AlH3I adsorbed on Al/Cu-terminated η2-CuAl(001) (axes b < c < a); rev-vdW-DF2; shortest bond from adsorbate Al to surface Cu: 2.61 Å; shortest bond from adsorbate Al to surface Al: 2.70 Å; shortest bond from adsorbate H to surface Al: 1.69 Å; longest Al-H bond length within the adsorbate: 1.83 Å; Al-I bond length within the adsorbate: 2.53 Å